DFT results

We ran HSE06+D3(BJ) on a neutral Pt vacancy (VPt) (site 4 of 4) in trigonal Pt$_{4}$S$_{6}$SeTe in P3m1 (simulation box of 36 atoms) and found that its average DOS within approximately ±0.4 eV of the Fermi level is 0.208 states/eV per atom. When a Ca-on-Mg substitution (CaMg) in tetragonal MgNiIn$_{5}$ in P4/mmm (1/4 substitution) is calculated with DFT-PBEsol, the average DOS within approximately ±0.4 eV of the Fermi level is 0.433 states/eV per atom. When Sn substituting for In in Mg2TiRh4In in P4/mmm (1 in 4) is calculated with r2SCAN+D3(BJ), the average DOS within approximately ±0.4 eV of the Fermi level is 0.239 states/eV per atom. We ran DFT-PBEsol on orthorhombic Ga$_{2}$AlP$_{3}$ in F222 and found that its average DOS within approximately ±0.4 eV of the Fermi level is 0.317 states/eV per atom. We ran DFT-r2SCAN on hexagonal MoCo$_{6}$Al in P$\bar{6}$m2 (remark: doubtful) and found that its average DOS within approximately ±0.4 eV of the Fermi level is 0.891 states/eV per atom, its spin polarisation of the electronic states near the Fermi level is -46.32 % and its maximum local spin moment is 1.322 μ_B. We ran DFT-PBEsol on tetragonal Ta$_{8}$Ru in I4/mmm and found that its average DOS within approximately ±0.4 eV of the Fermi level is 0.966 states/eV per atom. When rhombohedral In$_{3}$S in R$\bar{3}$m is calculated with DFT-HSE06, the average DOS within approximately ±0.4 eV of the Fermi level is 0.307 states/eV per atom. When a Cu-on-Au substitution (CuAu) in tetragonal CaAuGa$_{6}$ in P4/mmm (1/4 substitution) is calculated with HISS, the average DOS within approximately ±0.4 eV of the Fermi level is 0.228 states/eV per atom. We ran r2SCAN-L on a Sr-on-Ru substitution (SrRu) in tetragonal ruthenium dioxide in P4$_{2}$/mnm (1/8 substitution) and found that its average DOS within approximately ±0.4 eV of the Fermi level is 0.599 states/eV per atom. When LiMgCu12Al2 in Imm2 is calculated with N12, the average DOS within approximately ±0.4 eV of the Fermi level is 0.264 states/eV per atom. We ran OFR2 on monoclinic germanium diarsenide in C2/m and found that its average DOS within approximately ±0.4 eV of the Fermi level is 0.424 states/eV per atom. When rhombohedral In$_{7}$AsSb$_{6}$ in R3m is calculated with DFT-HSE06, the average DOS within approximately ±0.4 eV of the Fermi level is 0.055 states/eV per atom. We ran DFT-PBEsol on tetragonal ZrNbCN in P4mm and found that its average DOS within approximately ±0.4 eV of the Fermi level is 0.344 states/eV per atom. When a neutral Hf vacancy (VHf) (site 2 of 2) in rhombohedral CaHf$_{4}$S$_{8}$ in R$\bar{3}$m (simulation box of 26 atoms) is calculated with MS-B86bl, the average DOS within approximately ±0.4 eV of the Fermi level is 0.356 states/eV per atom. We ran DFT-r2SCAN on Zr5N5O2 in C2/m and found that its average DOS within approximately ±0.4 eV of the Fermi level is 0.111 states/eV per atom. We ran HSEsol on a neutral Pd vacancy (VPd) in tetragonal Pd$_{4}$Zn$_{2}$SnGe in P4/mmm (simulation box of 32 atoms) and found that its average DOS within approximately ±0.4 eV of the Fermi level is 0.311 states/eV per atom. When a neutral Ge vacancy (VGe) in cubic Rh$_{2}$CuGe in Fm$\bar{3}$m (simulation box of 32 atoms) is calculated with TPSS, the average DOS within approximately ±0.4 eV of the Fermi level is 0.798 states/eV per atom. When hexagonal TaNi$_{7}$ in P$\bar{6}$m2 is calculated with DFT (LDA), the average DOS within approximately ±0.4 eV of the Fermi level is 1.429 states/eV per atom. When a neutral Ca vacancy (VCa) (site 1 of 2) in rhombohedral Ca$_{4}$HfNb$_{3}$N$_{8}$ in R$\bar{3}$m (simulation box of 32 atoms) is calculated with DFT-HSE06, the average DOS within approximately ±0.4 eV of the Fermi level is 0.204 states/eV per atom. We ran r2SCAN+SOC on tetragonal ScZrSi in P4/nmm and found that its average DOS within approximately ±0.4 eV of the Fermi level is 0.690 states/eV per atom. We ran DFT-HSE06 on a F-on-O substitution (FO) (3-fold site) in rhombohedral MgRh$_{2}$BiO$_{6}$ in R3 (1/24 substitution) (remark: doubtful: the cells may differ in a second way, such as a distortion that only some of them made, so their differences needn't come from the stated change) and found that its average DOS within approximately ±0.4 eV of the Fermi level is 0.157 states/eV per atom. We ran DFT-PBEsol on a Zn-on-Ga substitution (ZnGa) in tetragonal Ti$_{2}$Ni$_{4}$CdGa in P4/mmm (1/4 substitution) and found that its average DOS within approximately ±0.4 eV of the Fermi level is 0.945 states/eV per atom. We ran DFT-PBEsol on neutral Ag on the Pd site (AgPd) (next to 12 Pd) in cubic Pd$_{7}$Ag in Fm$\bar{3}$m (simulation box of 32 atoms) and found that its average DOS within approximately ±0.4 eV of the Fermi level is 1.327 states/eV per atom. We ran DFT-r2SCAN on CrGeO4 in I41md and found that its average DOS within approximately ±0.4 eV of the Fermi level is 0.159 states/eV per atom, its spin polarisation of the electronic states near the Fermi level is 99.05 %, its G$_{Hill}$ is 138.9 GPa, its VRH Young's modulus is 353.8 GPa, its C$_{11}$ is 528.5 GPa and its C$_{12}$ is 38.44 GPa.